First-principles data

Within PBEsol, TiWGe4 (F222) is found to have a density of states N(E) averaged over approximately EF ± 0.2 eV of 0.477 states/eV per atom, a polarization-averaged intraband plasma energy of 3.578 eV and a (ρλ)_avg over directions of 16.29 10⁻¹⁶ Ω m².
Within PBEsol, Ag1 Pt1 Zr1 (I4mm, #107) is found to have a density of states N(E) averaged over approximately EF ± 0.2 eV of 0.406 states/eV per atom, a mean carrier speed at the Fermi energy of 5.043 10⁵ m/s, a Hill shear modulus of 60.79 GPa, a Hill Young's modulus EH of 162.3 GPa, a C11 of 211.7 GPa and a C12 of 168.1 GPa.
Ga2 Ge1 Pd2 (P3̄m1, #164) was studied in HSE06, where its density of states N(E) averaged over approximately EF ± 0.2 eV equals 0.215 states/eV per atom.
O1 Y4 (Pm3̄m, #221) was studied in PBEsol, where its density of states N(E) averaged over approximately EF ± 0.2 eV equals 1.085 states/eV per atom.
Within WC, Au1 Cu5 (C2/m, #12) is found to have a density of states N(E) averaged over approximately EF ± 0.2 eV of 0.293 states/eV per atom.
rhombohedral Sb (R3̄m, #166) (+1.12% [11̄00]/[0001] shear strain) was studied in LDA (VWN), where its density of states N(E) averaged over approximately EF ± 0.2 eV equals 0.071 states/eV per atom.
Within HISS, La1 Pd4 Zn1 (Cmmm, #65) ((100) biaxial strain, ε = -3%) is found to have a density of states N(E) averaged over approximately EF ± 0.2 eV of 0.241 states/eV per atom, an elastic strain energy of 21.76 meV/atom and a mean in-plane normal stress in the tension-positive convention of -6.546 GPa.
Ca1 In1 Pb1 Sc1 (F4̄3m, #216) was studied in optB88-vdW, where its density of states N(E) averaged over approximately EF ± 0.2 eV equals 0.795 states/eV per atom, its mean carrier speed at the Fermi energy equals 4.785 10⁵ m/s, its Hill shear modulus equals 10.36 GPa, its Hill Young's modulus EH equals 28.89 GPa, its C11 equals 49.61 GPa and its C12 equals 43.46 GPa.
Hf2 O1 Zr2 (P3̄m1, #164) was studied in r2SCAN+D3(BJ), where its density of states N(E) averaged over approximately EF ± 0.2 eV equals 0.680 states/eV per atom.
FeSb2 (I4/mcm) (on the lattice of FeBi2) was studied in TM, where its density of states N(E) averaged over approximately EF ± 0.2 eV equals 0.613 states/eV per atom, its spin polarization ratio near the Fermi energy equals -33.92 % and its largest on-site spin moment equals 2.658 μB.
Within PBEsol, Au2 Cd2 La1 (I4/mmm, #139) (lattice parameters set to LaAu₂Ag₂ values) is found to have a density of states N(E) averaged over approximately EF ± 0.2 eV of 0.444 states/eV per atom, a polarization-averaged intraband plasma energy of 5.872 eV, a basal-plane Drude plasma energy ħω_p of 6.203 eV, an unscreened plasma frequency along c of 5.146 eV, a (ρλ)_avg over directions of 11.71 10⁻¹⁶ Ω m² and a ρλ figure of merit for basal-plane transport of 10.79 10⁻¹⁶ Ω m².
Within r2SCAN, As1 Ge1 Mo1 (P3₂12, #153) is found to have a density of states N(E) averaged over approximately EF ± 0.2 eV of 0.658 states/eV per atom.